Simulation summary

compound  symmetry  case  method  remark  result
PtPdTe₄  No. 14  neutral Pt vacancy (VPt), 24-atom cell, chemical potentials of the pure elements  DFT-PBE  doubtful: it includes the strain energy of another functional's geometry  formation energy 0.25 eV
Ga₂AlPAs₂  No. 156  (112̄0) surface plane, 4.0 Å thick film  HSE06@PBE  -  computed band gap 2.53 eV
Cu₂Al₅  No. 2  (010) surface plane, 5.7 Å thick film  DFT-PBE  -  work function 4.17 eV
CdAs  No. 61  (010) surface plane, 3.9 Å thick film  HSE06@PBE  -  ionization potential 4.96 eV
Cd₅S₂Se₂Te  No. 119  -  DFT-PBEsol  -  volume 27.9 Å³ per atom
Cd₃Hg₃S₃Te₂Se  No. 157  -  Stillinger-Weber (force field)  -  shear modulus (Hill average) 22.86 GPa; Young's modulus (Hill average) 60.11 GPa; highest zone-centre vibration of the computed cell 334.1 cm⁻¹; energy of mixing from CdHgSTe and CdHgSSe in the P3m1 structure -1.104 meV/atom; Poisson's ratio (Hill average) 0.315; longitudinal speed of sound in a polycrystal 3.544 km/s
TaWC2  C2/m  (010) surface, 4.7 Å film  DFT-PBE  -  density of states within about 0.2 eV of the Fermi level 0.539 states/eV per atom
Y₂GeSiO₇  No. 8  Cl at the O position (ClO) (site 5 of 5), 1 out of 21  DFT-PBE  -  net spin moment of the cell 1 μB; largest spin moment on one atom 0.174 μB
C54 TiSi2  Fddd  (001) surface, 4.3 Å film  DFT-PBE  -  mean distance to the nearest neighbour 2.478 Å; distance between the film's outermost nuclei 2.222 Å; shortest distance between two atoms 2.445 Å
Ag2CuAl2  C2/m  -  DFT-PBE  -  density of states within about 0.2 eV of the Fermi level 0.267 states/eV per atom; shear modulus (Hill average) 25.58 GPa; Young's modulus (Hill average) 70.71 GPa
TiWAl₆  No. 12  neutral N in an interstitial position (Nᵢ), calculated in a cell of 24 atoms  DFT-PBE  -  density of states within about 0.4 eV of the Fermi level 0.359 states/eV per atom
silver bifluoride  No. 166  (112̄0) surface plane, 3.7 Å thick film  DFT (LDA)  doubtful: it includes the strain energy of another functional's geometry  surface energy 0.28 J/m²
HfTiN  Cmmm  (100) surface, 13.9 Å film  DFT (r2SCAN)  -  work function 3.62 eV
ordered Ge₀.₅Si₀.₅P  No. 8  two-dimensional crystal, 2 monolayers  PBE+D3  doubtful  electron affinity 4.04 eV
cubic rhenium trioxide  -  N at the O position (NO), 1 out of 24  SevenNet-l3i5 (machine-learned potential)  -  substitution energy 3.38 eV
gamma-silicon nitride  -  Ge at the Si position (GeSi) (6-fold site), 1 out of 12  DFT-PBE  -  lattice constant a 7.853 Å; mean distance from the doped site to its 6 nearest neighbours 1.971 Å; change in volume per atom 1.668 %